Relaxed structures from a DFT study of P on N's site at the threading edge (a-type) dislocation in GaN (P63mc)

They can include metastable forms and reference structures, such as a clean host or a free molecule. Learned potentials proposed many of the starting structures, and made any amorphous part.

The defect in the perfect supercell (Ga336N335P, charge +2), relaxed in r2SCAN:
672
Lattice="17.5099 -19.2996 0 20.6935 19.2996 0 0 0 10.3674" pbc="T T T"
Ga 17.366 -11.998 0.008
Ga 14.188 -11.864 0.004
Ga 23.962 -11.938 0.019
Ga 19.079 -9.208 0.02
Ga 22.32 -9.156 0.014
Ga 25.491 -9.182 0.005
Ga 17.509 -6.44 0
Ga 20.687 -6.438 0.004
Ga 23.886 -6.427 0.001
Ga 3.262 1.79 0
Ga 6.423 1.813 0.004
Ga 4.94 4.57 0.02
Ga 8.039 4.587 0.008
Ga 9.59 7.358 0.002
Ga 17.577 -17.605 0.069
Ga 15.632 -14.544 0.098
Ga 20.986 -11.809 0.118
Ga 19.585 -14.73 0.29
N 17.499 -11.965 1.944
N 11.11 -11.937 1.946
N 9.533 -9.184 1.944
N 12.712 -9.178 1.948
N 15.911 -9.201 1.949
N 7.952 -6.431 1.944
N 11.135 -6.429 1.946
N 14.326 -6.44 1.948
N 27.063 -6.435 1.949
N 30.247 -6.429 1.946
N 6.371 -3.679 1.945
N 9.554 -3.677 1.946
N 12.74 -3.681 1.946
N 15.924 -3.684 1.948
N 19.104 -3.686 1.95
N 22.285 -3.686 1.949
N 25.468 -3.682 1.947
N 28.652 -3.676 1.945
N 31.837 -3.67 1.943
N 1.602 -0.91 1.942
N 4.79 -0.928 1.949
N 7.972 -0.924 1.948
N 11.155 -0.923 1.947
N 14.337 -0.924 1.946
N 17.516 -0.925 1.946
N 20.695 -0.926 1.946
N 23.875 -0.925 1.945
N 27.057 -0.922 1.944
N 30.241 -0.918 1.943
N 33.427 -0.911 1.943
N 36.617 -0.9 1.936
N 3.218 1.83 1.948
N 12.751 1.836 1.947
N 15.928 1.836 1.945
N 19.106 1.835 1.944
N 22.284 1.835 1.944
N 25.463 1.836 1.943
N 28.643 1.838 1.942
N 31.826 1.843 1.943
N 35.011 1.85 1.939
N 14.341 4.598 1.946
N 17.517 4.597 1.944
N 20.693 4.596 1.943
N 23.869 4.596 1.942
N 27.044 4.597 1.942
N 30.219 4.6 1.943
N 33.392 4.607 1.941
N 12.747 7.357 1.948
N 15.925 7.358 1.945
N 19.102 7.358 1.943
N 22.279 7.357 1.942
N 25.455 7.357 1.942
N 28.63 7.358 1.943
N 11.149 10.112 1.95
N 14.332 10.116 1.945
N 17.512 10.118 1.943
N 20.69 10.118 1.942
N 23.868 10.116 1.942
N 27.047 10.114 1.943
N 15.921 12.876 1.943
N 19.102 12.879 1.942
N 22.282 12.876 1.942
N 25.464 12.87 1.943
N 17.513 15.637 1.941
N 20.695 15.638 1.943
N 23.879 15.627 1.944
N 17.526 -17.448 1.965
N 15.858 -14.672 2.01
N 22.333 -14.711 1.966
N 20.714 -11.956 1.976
N 23.89 -11.954 1.967
N 14.282 -11.924 1.953
N 19.1 -9.209 1.967
N 22.287 -9.202 1.963
N 25.474 -9.194 1.957
N 17.511 -6.446 1.953
N 20.693 -6.448 1.956
N 23.878 -6.442 1.953
N 6.394 1.832 1.956
N 9.573 1.835 1.95
N 7.995 4.596 1.959
N 11.167 4.597 1.95
N 9.566 7.354 1.954
N 19.191 -14.703 2.111
Ga 14.26 -15.627 2.604
Ga 17.486 -15.599 2.567
Ga 12.689 -12.855 2.59
Ga 22.331 -12.888 2.64
Ga 15.867 -12.822 2.61
Ga 19.092 -12.825 2.624
Ga 11.117 -10.099 2.586
Ga 14.296 -10.085 2.595
Ga 17.494 -10.107 2.596
Ga 20.695 -10.081 2.633
Ga 23.894 -10.106 2.607
Ga 27.077 -10.106 2.594
Ga 15.913 -7.352 2.59
Ga 19.098 -7.351 2.598
Ga 9.542 -7.348 2.584
Ga 12.723 -7.34 2.588
Ga 22.29 -7.346 2.601
Ga 25.477 -7.35 2.593
Ga 28.66 -7.348 2.587
Ga 4.779 -4.598 2.584
Ga 7.964 -4.598 2.585
Ga 11.145 -4.593 2.586
Ga 14.33 -4.597 2.586
Ga 17.512 -4.598 2.589
Ga 20.695 -4.598 2.591
Ga 23.879 -4.595 2.589
Ga 27.062 -4.594 2.586
Ga 30.245 -4.592 2.584
Ga 6.388 -1.851 2.588
Ga 3.197 -1.846 2.587
Ga 9.568 -1.844 2.587
Ga 12.748 -1.843 2.586
Ga 15.927 -1.842 2.586
Ga 19.106 -1.842 2.586
Ga 22.285 -1.842 2.586
Ga 25.466 -1.84 2.584
Ga 28.648 -1.838 2.583
Ga 31.83 -1.836 2.582
Ga 35.015 -1.832 2.581
Ga 1.632 0.91 2.598
Ga 4.818 0.894 2.596
Ga 7.994 0.906 2.592
Ga 11.168 0.912 2.588
Ga 14.343 0.914 2.586
Ga 17.519 0.915 2.584
Ga 20.695 0.915 2.584
Ga 23.872 0.915 2.583
Ga 27.051 0.917 2.582
Ga 30.23 0.918 2.582
Ga 33.409 0.92 2.583
Ga 36.585 0.923 2.585
Ga 6.431 3.659 2.608
Ga 9.592 3.669 2.595
Ga 12.76 3.673 2.588
Ga 15.932 3.674 2.584
Ga 19.106 3.674 2.583
Ga 22.28 3.674 2.582
Ga 25.455 3.674 2.582
Ga 28.628 3.675 2.583
Ga 31.798 3.679 2.585
Ga 7.994 6.43 2.604
Ga 11.167 6.434 2.591
Ga 14.341 6.435 2.586
Ga 17.516 6.435 2.583
Ga 20.691 6.434 2.582
Ga 23.866 6.434 2.581
Ga 27.04 6.434 2.582
Ga 30.212 6.438 2.585
Ga 12.747 9.195 2.587
Ga 15.925 9.195 2.583
Ga 19.102 9.194 2.582
Ga 22.279 9.193 2.581
Ga 25.456 9.193 2.581
Ga 28.634 9.195 2.583
Ga 23.872 11.95 2.582
Ga 27.054 11.949 2.583
Ga 14.331 11.953 2.583
Ga 17.511 11.953 2.582
Ga 20.691 11.952 2.581
Ga 15.918 14.711 2.582
Ga 19.101 14.711 2.581
Ga 22.285 14.707 2.582
Ga 20.696 17.467 2.583
Ga 20.805 -15.68 2.673
N 14.283 -15.627 4.536
N 17.499 -15.613 4.519
N 12.708 -12.861 4.539
N 15.892 -12.833 4.539
N 11.128 -10.103 4.537
N 14.31 -10.095 4.543
N 17.503 -10.115 4.547
N 27.067 -10.11 4.546
N 15.917 -7.359 4.543
N 19.102 -7.366 4.55
N 25.471 -7.357 4.545
N 28.656 -7.351 4.54
N 9.546 -7.349 4.537
N 12.729 -7.345 4.539
N 4.778 -4.592 4.536
N 7.964 -4.595 4.537
N 11.147 -4.593 4.538
N 14.332 -4.6 4.539
N 17.514 -4.606 4.542
N 20.695 -4.608 4.543
N 23.877 -4.603 4.542
N 27.061 -4.598 4.539
N 30.245 -4.592 4.537
N 3.192 -1.835 4.538
N 6.382 -1.842 4.539
N 9.564 -1.84 4.539
N 12.746 -1.843 4.538
N 15.926 -1.846 4.538
N 19.106 -1.848 4.539
N 22.285 -1.847 4.538
N 25.466 -1.844 4.537
N 28.65 -1.839 4.536
N 31.834 -1.834 4.535
N 35.021 -1.828 4.534
N 1.616 0.92 4.536
N 4.801 0.91 4.546
N 7.982 0.914 4.543
N 11.161 0.914 4.54
N 14.339 0.913 4.538
N 17.517 0.912 4.537
N 20.695 0.912 4.536
N 23.873 0.913 4.536
N 27.053 0.915 4.535
N 30.235 0.919 4.535
N 33.42 0.924 4.535
N 36.599 0.925 4.526
N 9.577 3.672 4.545
N 12.752 3.673 4.54
N 15.928 3.673 4.537
N 19.104 3.672 4.535
N 22.281 3.672 4.535
N 25.458 3.673 4.534
N 28.635 3.675 4.534
N 31.812 3.678 4.536
N 11.155 6.433 4.543
N 14.335 6.434 4.538
N 17.513 6.434 4.535
N 20.69 6.433 4.534
N 23.868 6.433 4.534
N 27.045 6.434 4.534
N 30.222 6.436 4.536
N 12.741 9.193 4.54
N 15.922 9.195 4.536
N 19.101 9.195 4.534
N 22.28 9.194 4.534
N 25.459 9.193 4.534
N 28.64 9.194 4.535
N 14.329 11.953 4.537
N 17.511 11.955 4.535
N 20.691 11.955 4.534
N 23.872 11.953 4.534
N 27.056 11.951 4.535
N 15.92 14.713 4.535
N 19.103 14.715 4.534
N 22.285 14.713 4.535
N 20.696 17.475 4.535
N 20.758 -15.651 4.575
N 22.289 -12.872 4.58
N 19.098 -12.843 4.552
N 20.695 -10.124 4.575
N 23.881 -10.115 4.556
N 22.286 -7.364 4.552
N 6.401 3.67 4.555
N 7.971 6.432 4.554
Ga 17.511 -17.484 5.116
Ga 15.863 -14.68 5.108
Ga 19.143 -14.712 5.076
Ga 22.338 -14.714 5.212
Ga 20.694 -11.955 5.219
Ga 11.109 -11.938 5.176
Ga 14.281 -11.926 5.179
Ga 17.483 -11.941 5.189
Ga 23.902 -11.945 5.199
Ga 9.532 -9.185 5.176
Ga 12.71 -9.177 5.178
Ga 15.903 -9.187 5.185
Ga 19.091 -9.192 5.194
Ga 22.297 -9.19 5.198
Ga 25.483 -9.188 5.188
Ga 7.953 -6.433 5.175
Ga 11.134 -6.428 5.177
Ga 14.322 -6.433 5.18
Ga 17.507 -6.436 5.184
Ga 20.693 -6.437 5.187
Ga 23.883 -6.434 5.184
Ga 27.067 -6.431 5.18
Ga 30.249 -6.43 5.176
Ga 6.374 -3.684 5.176
Ga 9.556 -3.679 5.177
Ga 12.74 -3.679 5.177
Ga 15.922 -3.68 5.179
Ga 19.104 -3.68 5.18
Ga 22.286 -3.68 5.18
Ga 25.47 -3.678 5.178
Ga 28.652 -3.675 5.176
Ga 31.835 -3.673 5.174
Ga 1.601 -0.931 5.177
Ga 4.795 -0.936 5.179
Ga 7.978 -0.928 5.179
Ga 11.159 -0.924 5.178
Ga 14.338 -0.923 5.177
Ga 17.517 -0.923 5.177
Ga 20.695 -0.923 5.177
Ga 23.875 -0.922 5.176
Ga 27.056 -0.921 5.175
Ga 30.237 -0.919 5.174
Ga 33.42 -0.917 5.173
Ga 36.608 -0.92 5.174
Ga 3.216 1.808 5.201
Ga 6.4 1.824 5.186
Ga 9.578 1.832 5.182
Ga 12.755 1.835 5.178
Ga 15.93 1.836 5.176
Ga 19.106 1.836 5.175
Ga 22.283 1.836 5.174
Ga 25.46 1.836 5.174
Ga 28.639 1.837 5.174
Ga 31.818 1.839 5.174
Ga 35 1.839 5.178
Ga 8 4.592 5.189
Ga 11.171 4.595 5.181
Ga 14.344 4.596 5.177
Ga 17.518 4.596 5.175
Ga 20.693 4.595 5.174
Ga 23.867 4.595 5.173
Ga 27.042 4.596 5.173
Ga 30.215 4.599 5.174
Ga 33.386 4.604 5.182
Ga 9.574 7.355 5.185
Ga 12.751 7.356 5.179
Ga 15.927 7.356 5.175
Ga 19.103 7.355 5.174
Ga 22.278 7.355 5.173
Ga 25.454 7.355 5.173
Ga 28.628 7.357 5.174
Ga 11.155 10.113 5.181
Ga 14.334 10.114 5.176
Ga 17.513 10.114 5.174
Ga 20.69 10.113 5.173
Ga 23.869 10.112 5.173
Ga 27.047 10.112 5.174
Ga 15.92 12.872 5.174
Ga 19.101 12.871 5.173
Ga 22.282 12.868 5.173
Ga 25.465 12.865 5.174
Ga 17.509 15.627 5.173
Ga 20.694 15.625 5.173
Ga 23.881 15.617 5.175
N 15.861 -14.68 7.043
N 19.17 -14.74 6.996
N 17.519 -17.489 7.072
N 17.481 -11.975 7.143
N 11.109 -11.937 7.126
N 14.28 -11.931 7.125
N 9.533 -9.184 7.127
N 12.713 -9.181 7.129
N 15.914 -9.205 7.141
N 19.095 -9.214 7.15
N 25.472 -9.196 7.141
N 7.953 -6.431 7.127
N 11.135 -6.43 7.128
N 14.327 -6.441 7.133
N 17.511 -6.448 7.137
N 20.69 -6.45 7.141
N 23.875 -6.445 7.138
N 27.062 -6.436 7.133
N 30.247 -6.43 7.13
N 6.371 -3.679 7.128
N 9.554 -3.677 7.129
N 12.741 -3.682 7.13
N 15.924 -3.685 7.132
N 19.104 -3.687 7.133
N 22.284 -3.687 7.133
N 25.467 -3.683 7.131
N 28.652 -3.677 7.129
N 31.837 -3.67 7.127
N 1.602 -0.915 7.13
N 4.79 -0.927 7.131
N 7.973 -0.924 7.132
N 11.156 -0.923 7.131
N 14.337 -0.924 7.13
N 17.516 -0.926 7.13
N 20.695 -0.926 7.13
N 23.875 -0.926 7.129
N 27.057 -0.922 7.128
N 30.241 -0.918 7.127
N 33.427 -0.911 7.126
N 36.615 -0.904 7.131
N 6.392 1.83 7.138
N 9.572 1.835 7.134
N 12.751 1.836 7.131
N 15.928 1.836 7.129
N 19.106 1.835 7.128
N 22.284 1.835 7.127
N 25.463 1.835 7.127
N 28.644 1.837 7.127
N 31.828 1.841 7.127
N 35.017 1.848 7.133
N 7.991 4.594 7.139
N 11.166 4.597 7.133
N 14.341 4.597 7.129
N 17.517 4.597 7.127
N 20.693 4.596 7.126
N 23.869 4.596 7.126
N 27.045 4.597 7.126
N 30.221 4.6 7.126
N 33.398 4.605 7.132
N 9.564 7.353 7.138
N 12.746 7.356 7.132
N 15.925 7.358 7.128
N 19.102 7.358 7.126
N 22.279 7.357 7.126
N 25.454 7.356 7.125
N 28.629 7.358 7.126
N 11.148 10.111 7.133
N 14.331 10.116 7.129
N 17.512 10.118 7.127
N 20.69 10.117 7.126
N 23.869 10.116 7.126
N 27.047 10.114 7.126
N 15.92 12.876 7.127
N 19.102 12.878 7.126
N 22.282 12.875 7.126
N 25.464 12.87 7.126
N 17.512 15.636 7.127
N 20.695 15.635 7.127
N 23.88 15.626 7.128
N 22.327 -14.713 7.158
N 20.66 -11.993 7.203
N 23.883 -11.954 7.153
N 22.279 -9.213 7.153
N 3.21 1.824 7.151
Ga 17.504 -15.619 7.437
Ga 14.295 -15.61 7.749
Ga 20.731 -15.637 7.744
Ga 19.044 -12.961 7.701
Ga 36.61 0.932 7.746
Ga 12.686 -12.854 7.767
Ga 15.847 -12.86 7.757
Ga 22.304 -12.879 7.775
Ga 11.117 -10.099 7.768
Ga 14.296 -10.092 7.768
Ga 17.497 -10.128 7.776
Ga 20.684 -10.124 7.772
Ga 23.89 -10.109 7.782
Ga 27.075 -10.107 7.775
Ga 15.915 -7.357 7.773
Ga 19.098 -7.361 7.779
Ga 22.285 -7.355 7.773
Ga 25.475 -7.351 7.775
Ga 9.542 -7.348 7.767
Ga 12.723 -7.342 7.769
Ga 28.659 -7.349 7.77
Ga 4.779 -4.598 7.766
Ga 7.964 -4.598 7.768
Ga 11.146 -4.593 7.768
Ga 14.331 -4.598 7.77
Ga 17.513 -4.601 7.772
Ga 20.694 -4.601 7.773
Ga 23.878 -4.598 7.771
Ga 27.062 -4.595 7.769
Ga 30.245 -4.592 7.767
Ga 3.198 -1.845 7.764
Ga 6.387 -1.85 7.769
Ga 9.568 -1.844 7.769
Ga 12.748 -1.843 7.769
Ga 15.927 -1.843 7.769
Ga 19.106 -1.843 7.769
Ga 22.285 -1.843 7.769
Ga 25.466 -1.841 7.768
Ga 28.648 -1.839 7.766
Ga 31.83 -1.835 7.765
Ga 35.015 -1.831 7.761
Ga 1.606 0.915 7.75
Ga 4.814 0.898 7.774
Ga 7.992 0.907 7.773
Ga 11.168 0.912 7.771
Ga 14.343 0.914 7.769
Ga 17.519 0.915 7.768
Ga 20.695 0.915 7.767
Ga 23.872 0.915 7.766
Ga 27.051 0.916 7.766
Ga 30.231 0.918 7.765
Ga 33.414 0.922 7.766
Ga 6.422 3.66 7.776
Ga 9.59 3.669 7.773
Ga 12.76 3.673 7.77
Ga 15.932 3.674 7.768
Ga 19.106 3.674 7.766
Ga 22.28 3.674 7.765
Ga 25.455 3.674 7.765
Ga 28.629 3.675 7.765
Ga 31.802 3.677 7.763
Ga 7.987 6.429 7.775
Ga 11.165 6.433 7.772
Ga 14.341 6.435 7.769
Ga 17.516 6.435 7.766
Ga 20.691 6.434 7.765
Ga 23.865 6.434 7.765
Ga 27.039 6.434 7.765
Ga 30.211 6.437 7.765
Ga 12.746 9.194 7.77
Ga 15.924 9.195 7.767
Ga 19.101 9.194 7.765
Ga 22.279 9.193 7.765
Ga 25.456 9.192 7.765
Ga 28.634 9.194 7.766
Ga 23.872 11.949 7.765
Ga 27.054 11.948 7.766
Ga 14.331 11.953 7.767
Ga 17.511 11.953 7.765
Ga 20.691 11.951 7.765
Ga 15.918 14.711 7.765
Ga 19.101 14.71 7.764
Ga 22.285 14.706 7.765
Ga 20.696 17.464 7.762
P 17.634 -15.089 9.615
N 18.588 -13.424 9.619
N 20.884 -15.664 9.717
N 14.242 -15.604 9.714
N 12.66 -12.85 9.72
N 22.328 -12.889 9.742
N 15.736 -12.77 9.718
N 17.517 -10.175 9.735
N 11.118 -10.096 9.721
N 14.285 -10.058 9.72
N 20.689 -10.124 9.736
N 23.883 -10.115 9.741
N 27.07 -10.109 9.729
N 15.924 -7.37 9.727
N 19.1 -7.385 9.735
N 22.285 -7.355 9.729
N 25.471 -7.355 9.728
N 9.544 -7.345 9.72
N 12.723 -7.331 9.72
N 28.656 -7.35 9.724
N 4.78 -4.594 9.719
N 7.965 -4.596 9.72
N 11.147 -4.59 9.72
N 14.335 -4.603 9.723
N 17.515 -4.611 9.725
N 20.693 -4.611 9.727
N 23.877 -4.601 9.725
N 27.061 -4.597 9.723
N 30.247 -4.59 9.72
N 3.204 -1.84 9.719
N 6.39 -1.848 9.722
N 9.569 -1.842 9.722
N 12.749 -1.845 9.722
N 15.928 -1.848 9.722
N 19.106 -1.849 9.722
N 22.285 -1.849 9.722
N 25.466 -1.844 9.721
N 28.65 -1.839 9.719
N 31.837 -1.83 9.719
N 35.028 -1.811 9.716
N 1.64 0.921 9.715
N 4.829 0.894 9.726
N 7.997 0.906 9.725
N 11.168 0.911 9.723
N 14.343 0.912 9.721
N 17.518 0.912 9.72
N 20.695 0.911 9.72
N 23.872 0.912 9.719
N 27.052 0.914 9.718
N 30.236 0.918 9.718
N 33.429 0.931 9.719
N 36.645 0.991 9.714
N 6.466 3.654 9.727
N 9.6 3.667 9.726
N 12.761 3.671 9.722
N 15.931 3.673 9.72
N 19.105 3.672 9.719
N 22.28 3.672 9.718
N 25.454 3.672 9.717
N 28.625 3.672 9.717
N 31.785 3.673 9.715
N 7.993 6.425 9.731
N 11.163 6.432 9.726
N 14.338 6.434 9.721
N 17.514 6.434 9.719
N 20.69 6.434 9.718
N 23.865 6.433 9.717
N 27.038 6.433 9.717
N 30.204 6.435 9.718
N 12.742 9.194 9.723
N 15.922 9.196 9.72
N 19.101 9.196 9.718
N 22.279 9.195 9.717
N 25.457 9.194 9.718
N 28.635 9.195 9.719
N 14.331 11.955 9.72
N 17.512 11.957 9.718
N 20.691 11.956 9.718
N 23.872 11.954 9.718
N 27.055 11.951 9.719
N 15.923 14.719 9.719
N 19.103 14.72 9.718
N 22.285 14.716 9.719
N 20.701 17.483 9.718
Ga 11.076 -11.929 10.362
Ga 9.524 -9.18 10.359
Ga 12.693 -9.153 10.363
Ga 15.9 -9.199 10.364
Ga 7.952 -6.433 10.359
Ga 11.13 -6.421 10.361
Ga 14.324 -6.436 10.362
Ga 27.068 -6.43 10.364
Ga 30.25 -6.428 10.36
Ga 6.376 -3.687 10.36
Ga 9.557 -3.678 10.361
Ga 12.742 -3.68 10.361
Ga 15.924 -3.681 10.362
Ga 19.103 -3.681 10.364
Ga 22.285 -3.681 10.364
Ga 25.47 -3.676 10.362
Ga 28.653 -3.675 10.36
Ga 31.836 -3.671 10.358
Ga 1.619 -0.952 10.36
Ga 4.807 -0.946 10.365
Ga 7.984 -0.933 10.363
Ga 11.163 -0.927 10.362
Ga 14.34 -0.924 10.361
Ga 17.517 -0.923 10.361
Ga 20.695 -0.923 10.36
Ga 23.874 -0.923 10.36
Ga 27.056 -0.921 10.358
Ga 30.237 -0.919 10.358
Ga 33.421 -0.911 10.358
Ga 36.614 -0.915 10.355
Ga 9.589 1.828 10.365
Ga 12.759 1.834 10.362
Ga 15.932 1.836 10.36
Ga 19.107 1.836 10.359
Ga 22.283 1.835 10.358
Ga 25.46 1.835 10.357
Ga 28.637 1.836 10.357
Ga 31.816 1.838 10.358
Ga 35 1.862 10.36
Ga 11.185 4.594 10.366
Ga 14.349 4.596 10.361
Ga 17.52 4.596 10.359
Ga 20.692 4.595 10.357
Ga 23.866 4.595 10.357
Ga 27.036 4.596 10.357
Ga 30.198 4.599 10.358
Ga 33.331 4.615 10.356
Ga 12.757 7.357 10.363
Ga 15.929 7.357 10.359
Ga 19.103 7.356 10.357
Ga 22.277 7.355 10.357
Ga 25.45 7.355 10.357
Ga 28.617 7.359 10.358
Ga 11.158 10.115 10.364
Ga 14.336 10.116 10.36
Ga 17.513 10.116 10.358
Ga 20.69 10.114 10.357
Ga 23.867 10.113 10.357
Ga 27.044 10.113 10.358
Ga 15.922 12.875 10.358
Ga 19.101 12.873 10.357
Ga 22.282 12.869 10.357
Ga 25.464 12.864 10.358
Ga 17.512 15.634 10.357
Ga 20.694 15.627 10.358
Ga 23.884 15.613 10.359
